Calculated properties

| formula | space group | method | mean atomic volume [Å³/atom] |
|---|---|---|---|
| W2PdPt5 | C222 | MACE-MPA-0 (machine-learned potential) | 15 |